Relaxed structures from a DFT study of Ni(Me-amd)2 adsorbed on Al/Ni-terminated NiAl(110) precovered with 12.2 Al per nm²

They can include metastable forms and reference structures, such as a clean host or a free molecule. Learned potentials proposed many of the starting structures, and made any amorphous part.

A slab (Al76C8H18N4Ni57), relaxed in rev-vdW-DF2 with the first 56 atoms held:
163
Lattice="14.112 0 0 -4.704 11.6418 0 0 0 27.5" pbc="T T F"
Ni 0 0 6
Ni 7.056 0 6
Al 4.704 0.832 6
Al 11.76 0.832 6
Ni 2.352 1.663 6
Ni 9.408 1.663 6
Al 0 2.495 6
Al 7.056 2.495 6
Ni 4.704 3.326 6
Ni 11.76 3.326 6
Al 2.352 4.158 6
Al 9.408 4.158 6
Ni 0 4.989 6
Ni 7.056 4.989 6
Al -2.352 5.821 6
Al 4.704 5.821 6
Ni 2.352 6.652 6
Ni 9.408 6.652 6
Al 0 7.484 6
Al 7.056 7.484 6
Ni -2.352 8.316 6
Ni 4.704 8.316 6
Al 2.352 9.147 6
Al 9.408 9.147 6
Ni 0 9.979 6
Ni 7.056 9.979 6
Al -2.352 10.81 6
Al 4.704 10.81 6
Ni 3.528 0 8.037
Ni 10.584 0 8.037
Al 1.176 0.832 8.037
Al 8.232 0.832 8.037
Ni 5.88 1.663 8.037
Ni 12.936 1.663 8.037
Al 3.528 2.495 8.037
Al 10.584 2.495 8.037
Ni 1.176 3.326 8.037
Ni 8.232 3.326 8.037
Al -1.176 4.158 8.037
Al 5.88 4.158 8.037
Ni 3.528 4.989 8.037
Ni 10.584 4.989 8.037
Al 1.176 5.821 8.037
Al 8.232 5.821 8.037
Ni -1.176 6.652 8.037
Ni 5.88 6.652 8.037
Al 3.528 7.484 8.037
Al 10.584 7.484 8.037
Ni 1.176 8.316 8.037
Ni 8.232 8.316 8.037
Al -1.176 9.147 8.037
Al 5.88 9.147 8.037
Ni -3.528 9.979 8.037
Ni 3.528 9.979 8.037
Al 1.176 10.81 8.037
Al 8.232 10.81 8.037
Al 11.767 0.83 10.044
Ni 9.42 1.67 10.047
Ni -0.003 5.033 10.022
Ni 2.352 6.625 10.004
Ni 4.702 8.323 10.041
Al 9.406 9.144 10.029
Al 4.704 10.803 10.038
Ni 2.338 11.618 10.035
Ni 0.015 0.013 10.068
Al 4.712 0.852 10.11
Ni 2.368 1.668 10.084
Al 0.036 2.518 10.091
Al 7.037 2.489 10.087
Ni 4.699 3.343 10.095
Ni 11.761 3.322 10.082
Al 2.347 4.139 10.124
Al 9.391 4.156 10.066
Ni 7.037 4.97 10.087
Al 4.71 5.819 10.089
Al 11.749 5.824 10.057
Ni 9.395 6.653 10.076
Al 0.02 7.519 10.101
Al 7.034 7.461 10.061
Ni -2.343 8.317 10.082
Al 2.325 9.133 10.092
Ni -0.002 10 10.073
Ni 7.054 9.955 10.077
Al -2.34 10.822 10.059
Al 8.246 0.814 12.006
Ni 12.914 1.695 12.049
Al -1.131 4.171 12.037
Al 1.194 5.828 12.024
Al 3.49 7.495 11.993
Ni 8.227 8.315 12.004
Ni -3.553 9.954 12.019
Ni 5.877 11.64 12.034
Al 1.134 0.821 12.132
Al 10.552 2.503 12.124
Ni 8.183 3.33 12.12
Ni 3.57 5.007 12.143
Ni 10.577 4.953 12.088
Al 8.227 5.821 12.138
Ni -1.17 6.63 12.073
Al 10.603 7.432 12.136
Al -1.194 9.114 12.123
Ni 3.55 9.986 12.054
Al 8.217 10.831 12.107
Al 1.208 10.853 12.122
Ni -1.208 11.63 12.111
Ni 5.911 1.707 12.243
Al 3.572 2.522 12.161
Al 5.879 4.182 12.23
Ni 5.901 6.664 12.17
Al 5.861 9.156 12.167
Ni 1.229 3.267 12.416
Ni 1.149 8.406 12.362
Al 9.366 9.11 14.002
Al 11.676 0.893 14.053
Al 9.278 4.13 14.148
Al -2.368 10.755 14.121
Al 7.48 1.967 14.247
Al 11.891 5.466 14.156
Al 4.437 6.361 14.191
Al 7.049 7.455 14.202
Al 2.92 8.833 14.225
Al 4.489 11.111 14.163
Al 4.757 0.844 14.253
Al -0.47 2.858 14.287
Al 2.2 4.739 14.273
Al 0.248 6.913 14.264
Al 2.16 1.929 14.519
Al 0.243 9.677 14.479
Al -2.145 8.081 15.04
Al 14.035 0.149 15.122
Al 9.55 6.61 15.146
Al 6.977 10.075 15.087
Ni -3.614 9.808 15.884
N -2.592 8.303 17.041
H 5.399 9.159 17.048
N 7.273 10.095 17.023
H 8.087 5.5 17.129
N 9.734 6.788 17.091
H -0.904 9.543 17.129
N 9.316 11.253 17.061
H 1.495 0.97 17.231
C 10.659 7.494 17.731
C 8.309 10.583 17.699
C 8.79 5.953 17.842
C -1.491 8.911 17.809
C 6.216 9.383 17.75
C 0.827 0.405 17.897
H -0.812 8.148 18.227
H 6.568 8.42 18.158
H 9.295 5.131 18.376
H 0.281 1.131 18.523
H -3.237 11.424 18.542
H 8.198 6.541 18.563
H -1.852 9.554 18.629
H 5.798 9.989 18.57
C 10.815 7.395 19.226
C 8.362 10.405 19.195
H -2.342 6.901 19.467
H 7.999 9.41 19.484
H 9.373 10.536 19.591
H 10.01 6.825 19.695
H -3.261 8.392 19.688
H 7.711 11.143 19.692

A slab (Al76C8H18N4Ni57), relaxed in rev-vdW-DF2 with the first 56 atoms held:
163
Lattice="14.112 0 0 -4.704 11.6418 0 0 0 27.5" pbc="T T F"
Ni 0 0 6
Ni 7.056 0 6
Al 4.704 0.832 6
Al 11.76 0.832 6
Ni 2.352 1.663 6
Ni 9.408 1.663 6
Al 0 2.495 6
Al 7.056 2.495 6
Ni 4.704 3.326 6
Ni 11.76 3.326 6
Al 2.352 4.158 6
Al 9.408 4.158 6
Ni 0 4.989 6
Ni 7.056 4.989 6
Al -2.352 5.821 6
Al 4.704 5.821 6
Ni 2.352 6.652 6
Ni 9.408 6.652 6
Al 0 7.484 6
Al 7.056 7.484 6
Ni -2.352 8.316 6
Ni 4.704 8.316 6
Al 2.352 9.147 6
Al 9.408 9.147 6
Ni 0 9.979 6
Ni 7.056 9.979 6
Al -2.352 10.81 6
Al 4.704 10.81 6
Ni 3.528 0 8.037
Ni 10.584 0 8.037
Al 1.176 0.832 8.037
Al 8.232 0.832 8.037
Ni 5.88 1.663 8.037
Ni 12.936 1.663 8.037
Al 3.528 2.495 8.037
Al 10.584 2.495 8.037
Ni 1.176 3.326 8.037
Ni 8.232 3.326 8.037
Al -1.176 4.158 8.037
Al 5.88 4.158 8.037
Ni 3.528 4.989 8.037
Ni 10.584 4.989 8.037
Al 1.176 5.821 8.037
Al 8.232 5.821 8.037
Ni -1.176 6.652 8.037
Ni 5.88 6.652 8.037
Al 3.528 7.484 8.037
Al 10.584 7.484 8.037
Ni 1.176 8.316 8.037
Ni 8.232 8.316 8.037
Al -1.176 9.147 8.037
Al 5.88 9.147 8.037
Ni -3.528 9.979 8.037
Ni 3.528 9.979 8.037
Al 1.176 10.81 8.037
Al 8.232 10.81 8.037
Ni 14.097 0.001 10.041
Ni 2.385 1.678 10.049
Ni 11.763 3.313 10.029
Ni 0.006 5.007 10.001
Ni 7.048 4.966 10.046
Ni 9.395 6.663 10.004
Ni -2.341 8.29 10.044
Al 9.395 9.142 10.031
Ni 0.001 9.992 10.037
Al -2.359 10.804 10.013
Al 4.731 0.848 10.079
Al 11.751 0.831 10.088
Ni 9.385 1.663 10.102
Al 0.022 2.498 10.076
Al 7.054 2.48 10.106
Ni 4.716 3.339 10.092
Al 2.367 4.157 10.099
Al 9.414 4.154 10.095
Al 4.718 5.83 10.118
Al 11.751 5.811 10.094
Ni 2.386 6.653 10.052
Al 0.018 7.493 10.107
Al 7.025 7.475 10.092
Ni 4.685 8.307 10.091
Al 2.335 9.127 10.106
Ni 7.031 9.965 10.064
Al 4.704 10.809 10.065
Ni 2.361 11.631 10.075
Al 1.196 0.833 12.029
Al -1.149 4.166 11.975
Al 1.18 5.816 11.996
Al 8.257 5.837 11.979
Al 10.588 7.461 12.022
Al -1.164 9.127 12.045
Ni -3.541 9.978 12.011
Ni -1.21 11.591 11.99
Al 3.537 2.521 12.125
Al 10.6 2.502 12.062
Al 5.897 4.156 12.112
Ni 8.254 8.369 12.071
Ni 3.544 9.992 12.076
Al 1.178 10.806 12.115
Al 8.222 10.838 12.055
Ni 5.858 11.587 12.14
Al 8.213 0.83 12.184
Ni 12.998 1.671 12.164
Ni 1.206 3.283 12.227
Ni 8.237 3.268 12.189
Ni 3.565 5.02 12.202
Ni -1.183 6.663 12.225
Al 3.541 7.47 12.195
Al 5.872 9.096 12.17
Ni 5.86 1.647 12.263
Ni 10.573 4.982 12.289
Ni 5.912 6.646 12.31
Ni 1.179 8.328 12.364
Ni 7.317 5.025 13.955
Al 4.551 0.771 14.087
Al 9.532 9.076 14.082
Al -2.401 10.767 14.055
Al 11.453 1.175 14.156
Al 2.17 4.576 14.171
Al 2.534 9.274 14.193
Al 4.676 10.752 14.174
Al 6.778 2.701 14.275
Al -0.377 3.052 14.277
Al 9.427 3.711 14.26
Al -1.991 5.227 14.263
Al 4.896 5.515 14.319
Al 0.403 6.832 14.312
Al 7.106 7.436 14.314
Al 9.599 6.324 14.356
Al 13.964 0.337 14.45
Al -2.095 7.907 14.455
Al 2.12 1.921 14.563
Al 0.011 9.649 14.584
Al 7.161 10.203 14.587
H 2.547 6.519 15.9
N 7.381 1.954 15.982
N 9.512 2.938 16.041
N 4.642 6.47 16.021
N 6.776 7.376 16.258
H 5.376 1.491 16.401
H 11.128 4.188 16.512
C 8.577 2.131 16.564
H 8.67 8.211 16.589
H 6.486 0.141 16.709
C 3.327 6.446 16.671
C 6.377 1.237 16.781
C 5.65 6.918 16.797
C 10.642 3.288 16.912
H 11.411 2.497 16.952
H 3.132 5.513 17.23
C 7.87 7.728 17.165
H 3.19 7.31 17.34
H 8.305 6.837 17.651
H 8.388 0.404 17.839
C 8.897 1.375 17.833
H 6.401 1.542 17.838
H 9.975 1.193 17.908
H 10.305 3.52 17.934
H 7.547 8.438 17.943
C 5.514 6.878 18.302
H 4.698 6.223 18.618
H 8.582 1.927 18.734
H 5.328 7.883 18.714
H 6.444 6.51 18.754

A slab (Al76C8H18N4Ni57), relaxed in rev-vdW-DF2 with the first 56 atoms held:
163
Lattice="14.112 0 0 -4.704 11.6418 0 0 0 27.5" pbc="T T F"
Ni 0 0 6
Ni 7.056 0 6
Al 4.704 0.832 6
Al 11.76 0.832 6
Ni 2.352 1.663 6
Ni 9.408 1.663 6
Al 0 2.495 6
Al 7.056 2.495 6
Ni 4.704 3.326 6
Ni 11.76 3.326 6
Al 2.352 4.158 6
Al 9.408 4.158 6
Ni 0 4.989 6
Ni 7.056 4.989 6
Al -2.352 5.821 6
Al 4.704 5.821 6
Ni 2.352 6.652 6
Ni 9.408 6.652 6
Al 0 7.484 6
Al 7.056 7.484 6
Ni -2.352 8.316 6
Ni 4.704 8.316 6
Al 2.352 9.147 6
Al 9.408 9.147 6
Ni 0 9.979 6
Ni 7.056 9.979 6
Al -2.352 10.81 6
Al 4.704 10.81 6
Ni 3.528 0 8.037
Ni 10.584 0 8.037
Al 1.176 0.832 8.037
Al 8.232 0.832 8.037
Ni 5.88 1.663 8.037
Ni 12.936 1.663 8.037
Al 3.528 2.495 8.037
Al 10.584 2.495 8.037
Ni 1.176 3.326 8.037
Ni 8.232 3.326 8.037
Al -1.176 4.158 8.037
Al 5.88 4.158 8.037
Ni 3.528 4.989 8.037
Ni 10.584 4.989 8.037
Al 1.176 5.821 8.037
Al 8.232 5.821 8.037
Ni -1.176 6.652 8.037
Ni 5.88 6.652 8.037
Al 3.528 7.484 8.037
Al 10.584 7.484 8.037
Ni 1.176 8.316 8.037
Ni 8.232 8.316 8.037
Al -1.176 9.147 8.037
Al 5.88 9.147 8.037
Ni -3.528 9.979 8.037
Ni 3.528 9.979 8.037
Al 1.176 10.81 8.037
Al 8.232 10.81 8.037
Ni 0.004 0.004 10.048
Ni 9.425 1.68 10.024
Ni 11.758 3.343 10.008
Ni -0.021 4.985 10.005
Ni 2.378 6.626 10.047
Ni -2.352 8.307 10.048
Al 9.407 9.151 10.03
Al -2.339 10.818 10.046
Al 4.718 10.819 10.026
Ni 2.342 11.628 10.032
Al 11.78 0.841 10.081
Al 4.711 0.852 10.081
Ni 2.364 1.677 10.062
Al -0.002 2.486 10.098
Al 7.048 2.506 10.089
Ni 4.71 3.348 10.087
Al 2.346 4.142 10.085
Al 9.412 4.181 10.116
Ni 7.064 4.97 10.079
Al 4.735 5.83 10.129
Al 11.738 5.831 10.124
Ni 9.368 6.662 10.063
Al -0.004 7.483 10.107
Al 7.016 7.462 10.106
Ni 4.686 8.317 10.065
Al 2.325 9.118 10.073
Ni 0.009 9.987 10.064
Ni 7.051 9.967 10.053
Al 8.241 0.841 12.001
Al 10.605 2.508 12.016
Al -1.19 4.152 12.006
Al 1.142 5.824 11.99
Ni 8.246 8.365 12.019
Ni -3.534 9.986 12.025
Ni 3.528 10.015 11.972
Al 1.187 0.839 12.062
Ni 3.502 4.97 12.094
Al 8.2 5.799 12.148
Al 3.511 7.449 12.114
Al 10.563 7.474 12.071
Al -1.174 9.14 12.057
Al 5.868 9.159 12.126
Al 1.206 10.85 12.122
Al 8.193 10.81 12.09
Ni -1.17 11.627 12.085
Ni 5.869 11.623 12.076
Ni 5.862 1.696 12.171
Al 3.543 2.526 12.159
Ni 1.173 3.289 12.201
Ni 8.197 3.329 12.15
Al 5.86 4.194 12.221
Ni 12.951 1.601 12.264
Ni -1.199 6.673 12.294
Ni 1.174 8.362 12.268
Ni 10.54 5.005 12.372
Ni 5.859 6.71 12.411
Al 2.625 9.117 14.104
Al 9.403 9.217 14.104
Al -2.397 10.8 14.095
Al 4.472 11.097 14.109
Al 4.726 0.881 14.242
Al 11.343 1.181 14.233
Al 7.287 1.99 14.185
Al 2.154 4.617 14.155
Al 7.42 7.453 14.191
Al -0.349 3.008 14.291
Al 9.584 3.474 14.293
Al 0.497 6.948 14.328
Al -1.875 5.222 14.369
Al 13.897 0.303 14.498
Al -2.114 7.948 14.457
Al 2.147 1.916 14.568
Al 9.761 6.253 14.572
Al 4.824 7.473 14.575
Al 0.057 9.725 14.564
H 5.688 4.758 15.124
Al 6.654 9.834 15.279
Ni 4.2 9.436 15.836
C 5.202 4.957 16.091
N 4.633 6.301 16.052
H 4.443 4.17 16.244
H 5.979 4.862 16.871
H 2.711 11.609 16.991
C 3.965 6.791 17.12
N 3.637 8.073 17.134
N 6.869 10.245 17.125
N 4.654 10.852 17.175
H 8.763 9.381 17.27
H 8.613 1.197 17.428
C 8.318 0.145 17.59
C 5.867 10.978 17.677
H 8.748 11.097 17.723
H 2.222 9.469 17.784
C 8.17 10.155 17.778
H 2.763 5.205 17.931
C 3.602 5.852 18.24
C 2.728 8.573 18.163
H 10.749 1.349 18.365
H 1.941 7.846 18.417
H 4.447 5.192 18.475
H 8.051 0.019 18.656
C 10.846 0.329 18.775
H 8.076 9.859 18.835
H 3.267 8.856 19.086
H 11.852 0.229 19.19
H 3.316 6.382 19.153
H 10.115 0.238 19.591

A slab (Al76C8H18N4Ni57), relaxed in rev-vdW-DF2 with the first 56 atoms held:
163
Lattice="14.112 0 0 -4.704 11.6418 0 0 0 27.5" pbc="T T F"
Ni 0 0 6
Ni 7.056 0 6
Al 4.704 0.832 6
Al 11.76 0.832 6
Ni 2.352 1.663 6
Ni 9.408 1.663 6
Al 0 2.495 6
Al 7.056 2.495 6
Ni 4.704 3.326 6
Ni 11.76 3.326 6
Al 2.352 4.158 6
Al 9.408 4.158 6
Ni 0 4.989 6
Ni 7.056 4.989 6
Al -2.352 5.821 6
Al 4.704 5.821 6
Ni 2.352 6.652 6
Ni 9.408 6.652 6
Al 0 7.484 6
Al 7.056 7.484 6
Ni -2.352 8.316 6
Ni 4.704 8.316 6
Al 2.352 9.147 6
Al 9.408 9.147 6
Ni 0 9.979 6
Ni 7.056 9.979 6
Al -2.352 10.81 6
Al 4.704 10.81 6
Ni 3.528 0 8.037
Ni 10.584 0 8.037
Al 1.176 0.832 8.037
Al 8.232 0.832 8.037
Ni 5.88 1.663 8.037
Ni 12.936 1.663 8.037
Al 3.528 2.495 8.037
Al 10.584 2.495 8.037
Ni 1.176 3.326 8.037
Ni 8.232 3.326 8.037
Al -1.176 4.158 8.037
Al 5.88 4.158 8.037
Ni 3.528 4.989 8.037
Ni 10.584 4.989 8.037
Al 1.176 5.821 8.037
Al 8.232 5.821 8.037
Ni -1.176 6.652 8.037
Ni 5.88 6.652 8.037
Al 3.528 7.484 8.037
Al 10.584 7.484 8.037
Ni 1.176 8.316 8.037
Ni 8.232 8.316 8.037
Al -1.176 9.147 8.037
Al 5.88 9.147 8.037
Ni -3.528 9.979 8.037
Ni 3.528 9.979 8.037
Al 1.176 10.81 8.037
Al 8.232 10.81 8.037
Ni 9.405 1.696 9.999
Al 0.007 2.488 10.05
Ni 11.758 3.281 10.014
Al -0.007 7.486 10.043
Ni 4.717 8.344 10.035
Al 2.35 9.154 10.043
Al -2.34 10.82 10.035
Ni 0 0.001 10.079
Al 11.74 0.798 10.099
Al 4.719 0.852 10.083
Ni 2.367 1.669 10.084
Al 7.046 2.497 10.091
Ni 4.715 3.342 10.099
Al 2.369 4.155 10.069
Al 9.412 4.177 10.12
Ni 0 4.991 10.073
Ni 7.06 4.971 10.091
Al 4.727 5.828 10.082
Al 11.724 5.803 10.082
Ni 2.344 6.641 10.05
Ni 9.388 6.643 10.076
Al 7.05 7.467 10.11
Ni -2.36 8.313 10.068
Al 9.395 9.134 10.056
Ni 0.009 10.001 10.081
Ni 7.056 9.957 10.06
Al 4.733 10.83 10.089
Ni 2.347 11.633 10.052
Al 8.277 0.823 11.99
Al 10.57 2.485 12.02
Al -1.236 4.154 12.017
Ni -1.165 6.629 12.047
Al 3.516 7.505 12.006
Ni 1.179 8.293 12.029
Ni -3.503 10 12.004
Ni 3.522 9.974 12.048
Al 1.159 0.881 12.146
Ni 12.937 1.685 12.074
Ni 8.201 3.317 12.145
Ni 1.144 3.359 12.065
Ni 3.581 5 12.103
Al 1.204 5.801 12.113
Al 10.62 7.494 12.104
Ni 8.268 8.334 12.128
Al -1.154 9.127 12.124
Al 5.855 9.107 12.117
Al 8.251 10.841 12.095
Ni -1.189 11.629 12.051
Ni 5.872 1.66 12.181
Al 3.519 2.501 12.177
Al 5.881 4.139 12.229
Al 8.182 5.799 12.157
Ni 5.855 6.617 12.239
Al 1.195 10.79 12.193
Ni 10.517 5.059 12.38
Ni 5.924 11.549 12.375
Al -2.426 10.785 14.049
Al 2.461 4.242 14.137
Al 0.109 7.337 14.066
Al 9.457 9.225 14.115
Al 4.776 0.909 14.198
Al 7.377 1.979 14.192
Al -0.19 2.911 14.162
Al 4.294 6.353 14.243
Al 2.581 8.869 14.156
Al 4.157 11.137 14.223
Al 11.509 1.398 14.261
Al 9.594 3.606 14.266
Al -1.912 5.426 14.278
Al 7.003 7.47 14.264
Al 9.596 6.421 14.51
Al 6.862 10.27 14.48
Al 2.175 1.778 15.046
Al 0.096 9.818 15.005
Al 13.911 0.271 15.06
Al -2.259 8.148 15.119
Ni -1.229 11.588 15.883
N 0.147 0.176 17.008
N 2.196 1.324 16.999
N -0.296 9.943 16.987
H 1.551 10.94 17.002
H 3.702 2.777 17.101
N -2.088 8.426 17.059
H 7.675 10.903 17.124
H 10.48 7.016 17.197
C 1.203 0.66 17.659
C -1.195 9.193 17.684
C 0.855 10.495 17.729
C 3.086 2.19 17.796
C 8.534 11.104 17.78
C -3.028 7.644 17.868
H 8.898 10.13 18.149
H 1.398 9.708 18.279
H 3.776 1.62 18.442
H 2.51 2.895 18.418
H 10.384 8.285 18.432
H 0.567 11.294 18.432
H 12.873 0.056 18.633
H -2.511 6.973 18.573
C 1.298 0.494 19.155
C -1.145 9.206 19.192
H 2.325 0.617 19.513
H -3.768 11.149 19.469
H -0.518 8.371 19.552
H -2.14 9.078 19.632
H -0.71 10.133 19.577
H 0.673 1.245 19.666

A slab (Al76C8H18N4Ni57), relaxed in rev-vdW-DF2 with the first 56 atoms held:
163
Lattice="14.112 0 0 -4.704 11.6418 0 0 0 27.5" pbc="T T F"
Ni 0 0 6
Ni 7.056 0 6
Al 4.704 0.832 6
Al 11.76 0.832 6
Ni 2.352 1.663 6
Ni 9.408 1.663 6
Al 0 2.495 6
Al 7.056 2.495 6
Ni 4.704 3.326 6
Ni 11.76 3.326 6
Al 2.352 4.158 6
Al 9.408 4.158 6
Ni 0 4.989 6
Ni 7.056 4.989 6
Al -2.352 5.821 6
Al 4.704 5.821 6
Ni 2.352 6.652 6
Ni 9.408 6.652 6
Al 0 7.484 6
Al 7.056 7.484 6
Ni -2.352 8.316 6
Ni 4.704 8.316 6
Al 2.352 9.147 6
Al 9.408 9.147 6
Ni 0 9.979 6
Ni 7.056 9.979 6
Al -2.352 10.81 6
Al 4.704 10.81 6
Ni 3.528 0 8.037
Ni 10.584 0 8.037
Al 1.176 0.832 8.037
Al 8.232 0.832 8.037
Ni 5.88 1.663 8.037
Ni 12.936 1.663 8.037
Al 3.528 2.495 8.037
Al 10.584 2.495 8.037
Ni 1.176 3.326 8.037
Ni 8.232 3.326 8.037
Al -1.176 4.158 8.037
Al 5.88 4.158 8.037
Ni 3.528 4.989 8.037
Ni 10.584 4.989 8.037
Al 1.176 5.821 8.037
Al 8.232 5.821 8.037
Ni -1.176 6.652 8.037
Ni 5.88 6.652 8.037
Al 3.528 7.484 8.037
Al 10.584 7.484 8.037
Ni 1.176 8.316 8.037
Ni 8.232 8.316 8.037
Al -1.176 9.147 8.037
Al 5.88 9.147 8.037
Ni -3.528 9.979 8.037
Ni 3.528 9.979 8.037
Al 1.176 10.81 8.037
Al 8.232 10.81 8.037
Ni 9.404 1.693 9.998
Ni 11.75 3.331 10.04
Ni 0.013 4.998 10.017
Ni 2.343 6.624 10.006
Ni 4.722 8.333 10.043
Al 9.403 9.128 10.045
Ni 2.366 11.612 10.03
Al 11.755 0.824 10.126
Al 4.725 0.855 10.091
Ni 2.37 1.677 10.066
Al 0.006 2.491 10.107
Al 7.035 2.49 10.087
Ni 4.699 3.345 10.095
Al 2.355 4.144 10.111
Al 9.38 4.151 10.063
Ni 7.045 4.978 10.097
Al -2.34 5.838 10.077
Al 4.711 5.82 10.081
Ni 9.401 6.622 10.066
Al -0.002 7.499 10.113
Al 7.049 7.461 10.076
Ni -2.364 8.31 10.062
Al 2.326 9.134 10.063
Ni 0.005 9.998 10.064
Ni 7.061 9.958 10.068
Al -2.351 10.817 10.056
Al 4.747 10.826 10.082
Ni 9.397 11.64 10.056
Al 8.289 0.812 11.978
Al 10.568 2.481 12.048
Al -1.16 4.169 11.998
Ni 10.574 4.943 12.044
Al 1.175 5.833 12.018
Al 3.492 7.521 11.964
Ni 3.512 9.993 12.011
Ni 3.527 0.013 12.076
Al 1.185 0.837 12.056
Ni 8.177 3.306 12.138
Al 10.55 7.418 12.117
Ni 8.232 8.305 12.061
Al 5.833 9.128 12.15
Al -1.179 9.166 12.056
Ni -3.552 9.934 12.054
Al 8.24 10.801 12.077
Al 1.215 10.858 12.122
Ni 5.894 1.702 12.227
Ni 12.952 1.653 12.247
Al 3.56 2.534 12.169
Al 5.883 4.179 12.199
Ni 3.585 5.019 12.166
Al 8.234 5.78 12.17
Ni -1.207 6.707 12.242
Ni 5.881 6.662 12.171
Ni 1.21 3.308 12.268
Ni 1.148 8.395 12.272
Ni 5.945 11.579 12.352
Al 9.462 9.166 14.143
Al -2.387 10.802 14.106
Al 4.739 0.836 14.245
Al 7.473 1.916 14.214
Al 9.453 3.982 14.165
Al 2.149 4.634 14.246
Al 11.892 5.329 14.178
Al 4.223 6.36 14.172
Al 7.044 7.249 14.211
Al 2.84 8.818 14.193
Al 4.246 11.116 14.21
Al -0.39 3.192 14.345
Al 0.43 6.893 14.322
Al 13.845 0.468 14.428
Al 11.268 1.48 14.395
Al -2.064 8.008 14.461
Al 0.183 9.672 14.496
Al 6.944 10.336 14.538
Al 2.136 1.914 14.551
H 6.22 4.39 15.045
Al 9.557 6.583 15.333
N 5.696 6.389 15.521
C 6.025 4.996 15.944
Ni 7.967 8.571 15.868
H 5.188 4.53 16.49
H 6.934 4.989 16.568
C 5.484 7.204 16.671
N 6.35 8.133 16.929
H 3.676 6.113 17.122
H 10.384 4.568 17.2
N 9.933 6.609 17.213
H 8.866 10.865 17.309
N 9.284 8.818 17.362
C 4.281 6.932 17.531
H 3.642 7.828 17.582
C 10.581 5.451 17.824
C 9.995 7.813 17.838
H -3.571 10.506 17.761
H 11.679 5.559 17.897
C 9.496 10.168 17.879
H 5.122 9.529 17.959
C 6.083 9.003 18.08
H 6.879 9.748 18.158
H 4.579 6.681 18.562
H -2.154 7.781 18.708
H 10.183 5.242 18.831
H 9.218 10.263 18.944
C -3.195 7.96 19.022
H 6.05 8.422 19.017
H -3.252 8.951 19.48
H 10.684 7.209 19.79
